With optB88-vdW//rev-vdW-DF2, we obtain for Al(CH3)Cl* → AlCl* + CH3* on Al/Ru-terminated RuAl(110) (remark: the same calculation in rev-vdW-DF2 missed its lab check) an activation barrier from the adsorbed reactant of 0.19 eV.